Calculated properties

formula  symmetry  experiment  functional  result
GaBi₃Sb₂O₁₁  Pc  -  r2SCAN shifted to the HSE06 gap  refractive index n for 589 nm light polarised at 30° to the c axis 2.26; refractive index at 589 nm for light polarized along b 2.27; refractive index at 589 nm in a direction 15° from the a axis 2.27
Na2ZrGeS5  Cmc21  -  r2SCAN shifted to the HSE06 gap  na(589 nm) 2.59; refractive index at 589 nm for light polarized along b 2.52; refractive index nc at 589 nm 2.45
CrCs₂H₄F₁₀  P2₁/c  -  r2SCAN+U shifted to the HSE06 gap  refractive index nc at 589 nm 1.43; refractive index at 589 nm for light polarized along b 1.48; n(589 nm) for E ⊥ bc 1.51
MgZn3(CO3)4  R-3  -  r2SCAN shifted to the HSE06 gap  ordinary refractive index at 589 nm 1.81; refractive index nc at 589 nm 1.60
C₄N₄Te  P2₁2₁2₁  -  r2SCAN+rVV10 shifted to the HSE06 gap  na(589 nm) 2.66; refractive index at 589 nm for light polarized along b 2.35; refractive index nc at 589 nm 2.21
RhIn₃K₃O₈  R-3m  -  r2SCAN shifted to the HSE06 gap  ordinary refractive index at 589 nm 2.12; refractive index nc at 589 nm 1.88
AmCsCl₃  P4/mbm  -  r2SCAN+rVV10 shifted to the HSE06 gap  ordinary refractive index at 589 nm 1.95; refractive index nc at 589 nm 2.01
calcium nitride bromide  R-3m  -  r2SCAN shifted to the HSE06 gap  ordinary refractive index at 589 nm 2.17; refractive index nc at 589 nm 2.20
C₁₃H₁₀ClFO₃S₂  P-1  -  r2SCAN+rVV10 shifted to the HSE06 gap  refractive index n for 589 nm light polarised at 43° to the c axis 1.60; refractive index at 589 nm in a direction 16° from the a axis 2.08; RI at 589 nm (vibration direction 47° from b) 2.18
monoclinic iron phosphate  P2₁/c  FePO4 (heterosite, Pnma): refractive index = 1.89 (at 589 nm, middle principal value, natural mineral, may contain Mn)  r2SCAN+U shifted to the HSE06 gap  refractive index at 589 nm in a direction 13° from the a axis 1.76; refractive index at 589 nm for light polarized along b 1.79; refractive index n for 589 nm light polarised at 44° to the c axis 1.79
Ga₂Se₂S  Cc  -  r2SCAN shifted to the HSE06 gap  refractive index at 589 nm in a direction 3° from the a axis 2.70; refractive index at 589 nm for light polarized along b 2.74; index of refraction at 589 nm almost perpendicular to the ab-plane 2.83
Sr2CuO2F2  I4/mmm  -  r2SCAN shifted to the HSE06 gap  ordinary refractive index at 589 nm 2.12; refractive index nc at 589 nm 1.68
CsRbSn2Sb2  P3m1  -  r2SCAN+rVV10 shifted to the HSE06 gap  ordinary refractive index at 589 nm 4.32; refractive index nc at 589 nm 3.13
PdGd₂BaO₅  P4/mbm  -  r2SCAN shifted to the HSE06 gap  ordinary refractive index at 589 nm 2.21; refractive index nc at 589 nm 2.29
PuCe₂K₃Se₆  C2/m  -  r2SCAN+rVV10 shifted to the HSE06 gap  refractive index n for 589 nm light polarised normal to (001) 2.04; refractive index at 589 nm for light polarized along b 2.20; na(589 nm) 2.21
CrFe₂Br₈  Cm  -  r2SCAN+U+rVV10 shifted to the HSE06 gap  refractive index at 589 nm for light polarized along b 1.99; refractive index n for 589 nm light polarised at 32° to the c axis 2.28; refractive index at 589 nm in a direction 33° from the a axis 2.59